Calculated properties

Formula  System  Theory  Remark  Result
Si(100)-(2×1):F with F–Si–Si–F dimers  surface Si atom (bonded to F and 2 Si, and to N of the adsorbate; 1.4 Å below the adsorbate-free surface's top heavy atom) beside reacted pyridine (inserted into a surface Si-Si bond), 0.85 nm⁻² coverage  HSE06 ΔSCF on r2SCAN+rVV10 geometries  other products may be lower  Si 2p3/2 BE (vs. E$_{vac}$ of the adsorbate-free surface, one-point calibration to experiment) 107.31 eV; E$_{B}$(Si 2p3/2) − E$_{B}$(substrate Si 2p3/2) 1.59 eV
bare CoSi2(111), ending in a Si-Co-Si trilayer  surface Si atom (bonded to 3 Co and 2 Si, and to Al of the adsorbate; level with the adsorbate-free surface's top heavy atom; one of 3 alike) beside reacted AlEt3 (split into C2H5Al (on Co and Si) and 2 × C2H5 (on Si)), coverage 0.91 per nm²  PBEsol ΔSCF on r2SCAN+rVV10 geometries  its lab check passed, but had no case like this; other products may be lower  Si 2p3/2 core-level binding energy relative to E$_{F}$ (calibrated against one experimental peak) 98.95 eV; E$_{B}$(Si 2p3/2) − E$_{B}$(substrate Si 2p3/2) -0.63 eV
α-cristobalite SiO$_{2}$(101) with a surface Si–CH$_{3}$ density of 4.9 nm⁻²  surface Si atom (bonded to 3 O, and to Cl of the adsorbate; 2.3 Å below the adsorbate-free surface's top heavy atom) beside reacted Cl2 (split into CH3Cl (with CH3 from the slab, with no bond to the surface) and Cl (on Si)), 0.61 nm⁻² coverage  HSE06 ΔSCF on r2SCAN+rVV10 geometries  its lab check passed, but had no case like this; other products may be lower  Si 2p3/2 BE (vs. E$_{vac}$ of the adsorbate-free surface, one-point calibration to experiment) 107.99 eV; E$_{B}$(Si 2p3/2) − E$_{B}$(substrate Si 2p3/2) 0.53 eV
β-Si3N4(0001) with 6.0 NH2 and 6.0 NH per nm²  Si atom (in F2Si; bonded to 2 F, and to N and Si of the surface) of reacted SiF2 (turned into F2H2NSi (with NH2 from the slab, on Si)), coverage 0.67 per nm²  r2SCAN ΔSCF on r2SCAN+rVV10 geometries  its lab check passed, but had no case like this; other products may be lower  Si 2p3/2 BE (vs. E$_{vac}$ of the adsorbate-free surface, one-point calibration to experiment) 105.99 eV; E$_{B}$(Si 2p3/2) − E$_{B}$(substrate Si 2p3/2) 1.32 eV; initial-state component of the Si 2p3/2 binding energy shift with respect to the substrate line 0.79 eV; ΔBE_final(Si 2p3/2) vs. substrate peak 0.53 eV
clean NiSi(010) (Pnma setting, b the shortest axis)  surface Si atom (bonded to 4 Ni and Si, and to Al of the adsorbate; 0.1 Å above the adsorbate-free surface's top heavy atom) beside reacted AlMe2Cl (split into CH3AlCl (on Ni and Si) and CH3 (on Si)), 0.89 nm⁻² coverage  r2SCAN ΔSCF on r2SCAN+rVV10 geometries  its lab check passed, but had no case like this; the thin slab distorts; the surface is metastable, as it has a lower form; other products may be lower  Si 2p3/2 core-level binding energy relative to E$_{F}$ (calibrated against one experimental peak) 98.82 eV; E$_{B}$(Si 2p3/2) − E$_{B}$(substrate Si 2p3/2) -0.75 eV; initial-state component of the Si 2p3/2 binding energy shift with respect to the substrate line -0.61 eV; ΔBE_final(Si 2p3/2) vs. substrate peak -0.14 eV
bare C54-TiSi2(001)  surface Si atom (bonded to 2 Si and 4 Ti, and to Zr of the adsorbate; 0.1 Å below the adsorbate-free surface's top heavy atom; one of 2 alike) beside intact adsorbed ZrCl4, coverage 0.64 per nm²  PBEsol ΔSCF on r2SCAN+rVV10 geometries  its lab check passed, but had no case like this; the thin slab distorts; the surface is metastable, as it has a lower form; partly dissociated, with a bond stretched by over 18%  Si 2p3/2 core-level binding energy relative to E$_{F}$ (calibrated against one experimental peak) 99.09 eV; E$_{B}$(Si 2p3/2) − E$_{B}$(substrate Si 2p3/2) -0.06 eV